Simulation summary

Task: estimate the DFT-r2SCAN result for the (100) surface plane of As1 Li1 Mn1 (No. 129) (thickness t = 9.6 Å) (remark: not the ground state; doubtful: it includes the strain energy of another functional's geometry).
Answer: surface energy 0.56 J/m2

Task: estimate the EAM (force field) result for the (10-10) surface plane of ruthenium (thickness t = 4.6 Å).
Answer: surface energy 2.93 J/m2

Task: estimate the DFT-PBE result for the (110) surface plane of zirconium nitride fluoride (No. 216) (thickness t = 7.3 Å) (remark: doubtful: it includes the strain energy of another functional's geometry).
Answer: surface energy 0.55 J/m2

Task: estimate the DFT-PBEsol result for the (11-20) surface plane of silver cobalt oxide (No. 166) (thickness t = 5.7 Å).
Answer: surface energy 1.50 J/m2

Task: estimate the EAM (force field) result for the (0001) surface of hcp Fe (P63/mmc) (9.6 Å film).
Answer: surface energy 2.27 J/m2
In experiments on Fe (bcc, Im-3m), the mean surface energy is 2.1 J/m².

Task: estimate the MEAM (force field) result for the (110) surface plane of beta-NiMn (thickness t = 10.3 Å).
Answer: surface energy 1.41 J/m2

Q: What does LDA+U give for the (11-20) surface of geikielite (MgTiO3) (R-3) (5.1 Å film) (remark: doubtful: it includes the strain energy of another functional's geometry)?
A: The surface energy is 1.68 J/m2.

Q: What does DFT-PBE give for the (100) surface plane of ferroelectric orthorhombic zirconia (thickness t = 7.9 Å) (remark: doubtful: it includes the strain energy of another functional's geometry)?
A: The surface energy is 1.06 J/m2.
In the lab, ZrO2 (amorphous) shows a mean surface energy of 0.5 J/m² (surface in air, drop solution calorimetry).

Task: estimate the revPBE result for the (111) surface plane of Fe1 Ir3 (No. 221) (thickness t = 8.7 Å) (remark: doubtful: it includes the strain energy of another functional's geometry).
Answer: surface energy 2.13 J/m2

Task: estimate the PBE+D3 result for the (100) surface plane of cesium lead bromide (No. 140) (thickness t = 4.1 Å) (remark: doubtful: it includes the strain energy of another functional's geometry).
Answer: surface energy 0.30 J/m2

Task: estimate the PET-OMat-S (machine-learned potential) result for the (100) surface plane of Ge1 Ni2 Si1 (No. 4) (thickness t = 4.7 Å).
Answer: surface energy 0.66 J/m2

Q: What does DFT-PBEsol give for the (0001) surface plane of C1 N1 Zr3 (No. 148) (thickness t = 10.5 Å)?
A: The surface energy is 2.97 J/m2.